Computed values

crystal	space group	case	functional	remark	specific surface energy [J/m2]
cesium silver copper oxide Cs2AgCuO4	Amm2	(010) facet, thickness t = 7.8 Å	r²SCAN+rVV10	doubtful: it includes the strain energy of another functional's geometry	0.29